Computed values

r2SCAN+U gives a configurationally random alloy of YxLa1−xCoO3 (x = 0.5) [Pnma, orthorhombic] a volume of 11.6 Å^3/atom.

r²SCAN predicts that a (10-11) slab of As1 Cu1 Sr1 [P63/mmc, hexagonal] (top layer half a plane of Sr, then Cu) has an average surface stress (fxx + fyy)/2 (positive in tension) of 0.0 N/m.

r²SCAN gives a (100) slab of As1 La2 O2 Sb1 Zn2 [P4mm, tetragonal] (top layer LaZnSbO, then LaZnAsO and, on the other side, top layer LaZnAsO, then LaZnSbO) a mean E_surf of 0.81 J/m^2, a height of occupied surface states above the valence-band maximum (VBM) of 0.17 eV and a mean surface stress (fxx + fyy)/2 (tension positive) of 0.2 N/m.

r²SCAN predicts that the (001) surface of SrZn4Ge3 [P4/mmm] (ending in half a plane of Sr over Ge) has an outward displacement of the outermost Sr atoms relative to the slab centre of -0.23 Å.

r2SCAN with HSE06 band edges predicts that an O_i center in Al4CO4 (aluminum tetraoxycarbide) [Cmc21, orthorhombic] (remark: further charges may be stable) has a (2-/0) defect level above the top of the valence band of 3.49 eV and a (2-/0) defect level below the bottom of the conduction band of 1.69 eV.

r2SCAN+U predicts that a (011) slab of Cr1 Cs2 F10 H4 [P21/c, monoclinic] (top layer HF (out of CsH2F), then HF2, CsH (out of CsH2F) and F, from the bulk band edges) has an ionization energy of 8.05 eV.

r²SCAN predicts that a (100) slab of As2 Ca1 [P21/m, monoclinic] (top layer Ca, then As) has an average surface stress (fxx + fyy)/2 (positive in tension) of -0.1 N/m.

r2SCAN+rVV10 with HSE06 band edges gives interstitial Se in α-SnSe [Pnma] (in the growth that favours it most) (remark: further charges may be stable) a ΔHf (EF = E_VBM + Eg/2) of 1.84 eV.

r2SCAN with HSE06 band edges gives a S_P center in Ir1 P1 Sb1 [P21/c, monoclinic] (remark: further charges may be stable) a photoluminescence linewidth at 300 K for recombination of a valence-band hole with the defect in charge state -1 of 0.30 eV.

r²SCAN predicts that the (Ca_Ga + v_Ga) complex in wurtzite gallium nitride (remark: Ca_Ga–v_Ga(+1) can rearrange into a lower defect; the host may rearrange around Ca_Ga–v_Ga(+1); the host may rearrange around Ca_Ga–v_Ga(0); Ca_Ga–v_Ga can rearrange into a lower defect) has a (0/1+) defect level above the top of the valence band of 0.45 eV.

HSE06 predicts that interstitial O in Zr5Ti7O24 [Pc] has a (2+/4+) defect level above the top of the valence band of 0.40 eV, a (2+/4+) defect level below the bottom of the conduction band of 4.43 eV, a (0/2+) defect level above the top of the valence band of 1.19 eV, a (0/2+) defect level below the bottom of the conduction band of 3.65 eV, a (2-/0) defect level above the top of the valence band of 2.38 eV and a (2-/0) defect level below the bottom of the conduction band of 2.45 eV.

r2SCAN+rVV10 with HSE06 band edges predicts that a v_H center in KF·2H2O [Pmc21, orthorhombic] (at (0.5, 0.27, 0.71) on the 2b Wyckoff position) has a number of unpaired electrons (q = 0) of 1 and a number of unpaired electrons (q = -1) of 0.00.